PET-OMat-S (machine-learned potential) predicts that trigonal In2GaSbAs2 (P3m1) has an average volume per atom of 30.0 A^3/atom.
DFT-PBE predicts that a neutral aluminum vacancy (next to 6 Al, 2 Cu, 3 Mo and 1 Ta) in monoclinic TaMo2Cu2Al6 (Cm) (periodic cell with 33 atoms) has an avg. 1NN radial relaxation around the defect (+ outward, − inward) of -0.059 Å and a largest atomic shift in the host crystal of 0.427 Å.